First-principles data

We ran LDA on PBEsol geometries on randomly distributed S_W substitutional defects in W (space group Im-3m, No. 229) (defect-to-lattice-site ratio 12.0:100) (remark: not fully relaxed) and found that its g(EF), electronic density of states per atom at the Fermi level is 0.53 states/(eV atom). We ran optB88-vdW on rev-vdW-DF2 geometries on an ordered monolayer of the carboxylic acid C11H5F17O2 (R-COOH → RCOO* + ½ H2, R = 1H,1H,2H,2H-perfluorodecyl) on clean Re(0001) single-crystal surface (Γ = 3.05 molecules nm⁻², 1/cell) (remark: not checked against measurements) and found that its ΔE_rxn per molecule (vs uncoated surface + gas, negative if favourable) is -2.59 eV. We ran DFT (PBEsol) on the band of the rock of NH2 bonded to Si (the highest in wavenumber of 3 such; one mode per cell) at the reacting site before the step N-H* + N-Hf(NH2)3* → (N)2Hf(NH2)2* + NH3 (earlier: HfCl4 binds at N-H and loses Cl as HCl, then NH3 replaces the grafted group's Cl with NH2, releasing HCl (three times)) on β-Si3N4(0001) with 6.0 NH2 and 6.0 NH per nm² (1.5 nm² cell) (remark: such values missed their lab check in r2SCAN+rVV10) and found that its ν̃_harm is 966 cm^-1. We ran HSE06 on r2SCAN geometries on an In atom (bonded to 6 O at 2.07 to 2.40 Å) in amorphous In-Ga-Zn oxide (In:Ga:Zn = 3:1:1) (defect-free, quenched sample 8) (remark: such values missed their lab check, which had only other elements; a learned potential made the glass) and found that its C_Q(¹¹⁵In) is 136 MHz.